Computed values

Crystal  Symmetry  System  Method  Electron affinity χ [eV]
Sn4OF6(001) surface  P2_12_12_1  8.0 Å slab  HSE06  1.81
CsFeGaF6(11-20) surface  P312  5.4 Å slab  HSE06  1.60